Calculated properties

* isolated Pt adatom at the B-type step (triangular microfacet) on Rh(111): RPBE (remark: the same calculation in r2SCAN+rVV10 missed its lab check on metal adatoms) adsorption energy at the step foot, relative to the free atom (negative = bound) -4.770 eV
* single Ta atom adsorbed at a close-packed step of Ir(100): PBEsol (remark: the same calculation in r2SCAN+rVV10 missed its lab check on metal adatoms) adsorption energy at the step foot, relative to the free atom (negative = bound) -10.460 eV
* a single Al adatom at an A step (with a square microfacet), with Cu in every second site of its edge, of Al(111): r2SCAN+rVV10 (remark: this method missed its lab check on metal adatoms; the added element's arrangement is assumed) adsorption energy at the step foot, relative to the free atom (negative = bound) -3.628 eV
* single magnesium adatom at an A-type step, with its square microfacet, on Hf(0001): RPBE (remark: the same calculation in r2SCAN+rVV10 missed its lab check on metal adatoms; the slab's magnetism may be an artefact) adsorption energy at the step foot, relative to the free atom (negative = bound) -1.910 eV